Compound & Symmetry & System & Method & Remark & Substitution energy E_sub [eV] \\
\hline
AuIrSr₂C & P4/mmm & P_C defect, 1 of 6 replaced & DFT (PBEsol) & - & -0.9 \\
Ta₂CuO₆ & Imm2 & Nb_Ta defect, 1 of 8 replaced & hybrid DFT (HSE06) & - & 0.7 \\
CoZr₃Si₃ & C2/m & Hf_Zr defect (7-fold site), 1 of 18 replaced & hybrid DFT (HSE06) & - & 0.3 \\
Cu₆YGe₂ & P4/mmm & Pb_Ge defect, 1 of 8 replaced & DFT (PBEsol) & - & 1.8 \\
Zr7C3N4 & Cm & Si substituting for C (site 2 of 3), 1 in 9 & hybrid DFT (HSE06) & - & 3.6 \\
Co₄NbSc & F4̄3m & Zn_Co defect, 1 of 16 replaced & DFT (r2SCAN) & - & -0.1 \\
Pd₂Ta & Immm & Pb_Pd defect, 1 of 18 replaced & DFT (PBEsol) & - & 1.7 \\
Zr₅Si₃N & P6₃/mcm & Sb_Si defect, 1 of 12 replaced & DFT (r2SCAN) & - & 0.4 \\
rhombohedral Ni₃C & - & Pd_Ni defect, 1 of 24 replaced & hybrid DFT (HSE06) & - & 0.2 \\
HfS₃ & P2₁/m & vanadium at the Hf position, 1 of 8 replaced & HSE06+D3(BJ) & doubtful: it includes the strain energy of another functional's geometry & 2.5 \\
ordered Sn₀.₅Ge₀.₁₈₇₅Si₀.₃₁₂₅ & Pm & Bi_Sn defect (site 7 of 8), 1 of 16 replaced & vdW-DF2 & doubtful: it includes the strain energy of another functional's geometry & 0.5 \\
ordered Cd₀.₃₇₅Zn₀.₆₂₅O & P3m1 & Al_Zn defect (site 5 of 5), 1 of 15 replaced & r2SCAN+rVV10 & - & -3.6 \\
SrCuBi & P63/mmc & Cd substituting for Cu, 1 in 8 & DFT (LDA) & doubtful: it includes the strain energy of another functional's geometry & 0.4 \\
ordered W₀.₅Mo₀.₅SSe & Pmn2₁ & vanadium at the W position, 1 of 4 replaced & r2SCAN+rVV10 & - & -0.3 \\
Sb₂SeTe₂ & P1̄ & I_Se defect (6-fold site), 1 of 6 replaced & rev-vdW-DF2 & doubtful: it includes the strain energy of another functional's geometry & 0.2 \\
Ga₄Zn₃PtCa₂ & P4̄m2 & Na_Ca defect, 1 of 8 replaced & DFT (r2SCAN) & doubtful & 1.5 \\
TiZr2TaSe8 & C2/m & As substituting for Se (site 1 of 4), 1 in 16 & DFT (r2SCAN) & doubtful: it includes the strain energy of another functional's geometry & 1.2 \\
InTiHfN & P3̄m1 & Zr_Ti defect, 1 of 8 replaced & DFT (PBEsol) & - & 0.1 \\
Pt₁₄MnNb & P4/mmm & Pd_Pt defect (site 1 of 5), 1 of 28 replaced & hybrid DFT (HSE06) & doubtful & -0.3 \\
Zr2SnPtSe8 & P3m1 & S substituting for Se (site 3 of 8), 1 in 32 & PET-OMAD-S+D3(BJ) (machine-learned potential) & - & -0.5 \\
Pd3Cu4 & R-3 & Ag substituting for Cu (next to 8 Cu), 1 in 16 & DFT (PBEsol) & - & 0.1 \\
BiLa₆Se₅ & C2/m & Te_Se defect (site 1 of 3), 1 of 15 replaced & MACE-MPA-0 (machine-learned potential) & - & 0.9 \\
CrNaSe₂ & R3m & As_Se defect (site 2 of 2), 1 of 14 replaced & hybrid DFT (HSE06) & doubtful: it includes the strain energy of another functional's geometry & 2.3 \\
BiPd₆Ta & P4/mmm & Cd_Pd defect (next to 8 Pd and 4 Ta), 1 of 24 replaced & hybrid DFT (HSE06) & - & 1.3 \\
ordered Mg₀.₂₅Zn₀.₇₅S₀.₅Se₀.₅ & P3m1 & Ag_Zn defect (site 4 of 6), 1 of 18 replaced & hybrid DFT (HSE06) & doubtful: it includes the strain energy of another functional's geometry & 2.6 \\
SnTi₃ & Pm3̄m & Pb_Ti defect, 1 of 24 replaced & PET-OMat-S (machine-learned potential) & - & 0.9 \\
β-Ta₂N & - & Sc_Ta defect, 1 of 18 replaced & DFT (r2SCAN) & - & -0.9 \\
Hf₂Te₃ & R3̄ & Se_Te defect, 1 of 18 replaced & DFT (PBEsol) & - & -0.7 \\
WNb₂TaS₈ & P6̄m2 & Se_S defect (site 3 of 4), 1 of 32 replaced & optB88-vdW & doubtful: it includes the strain energy of another functional's geometry & 0.7 \\
Fe5Si3 & P63/mcm & Pd substituting for Fe (15-fold site), 1 in 20 & DFT (PBEsol) & - & -0.1 \\
WC-type NbN & - & Cd_Nb defect, 1 of 18 replaced & hybrid DFT (HSE06) & - & 6.0 \\
Ti₄BN₂ & Cmcm & As_N defect, 1 of 12 replaced & PET-OMAD-S (machine-learned potential) & - & 5.1 \\